Computed values

[PBE+U] yttrium vanadium oxide YVO4 (I4_1/amd) (remark: the highest of several in any direction): wavenumber of the LO mode at the zone centre = 928 cm⁻¹
[HSE06+D3] RbClO3 (R3m) (remark: the highest of several in any direction): wavenumber of the LO mode at the zone centre = 1076 cm⁻¹
[DFT-HSE06] rhombohedral Sb2Te3 (remark: the highest of several in any direction): wavenumber of the LO mode at the zone centre = 173 cm⁻¹
[DFT-HSE06] TbMnO3 (Pnma) (remark: the highest of several in any direction): wavenumber of the LO mode at the zone centre = 731 cm⁻¹
[revPBE+D3] spinel ZnGa2O4 (Fd-3m) (remark: the highest of several): wavenumber of the LO mode at the zone centre = 642 cm⁻¹
[revPBE] B1 CdO (remark: the same as its TO mode, since it is a metal in this method): wavenumber of the LO mode at the zone centre = 213 cm⁻¹; vs experimental value: zone-centre LO phonon 527 cm⁻¹ (cubic)
[r²SCAN+rVV10] rutile MgF2 (remark: the highest of several in any direction): wavenumber of the LO mode at the zone centre = 632 cm⁻¹
[revPBE] K3YF6 (P21/c) (remark: the highest of several in any direction): wavenumber of the LO mode at the zone centre = 426 cm⁻¹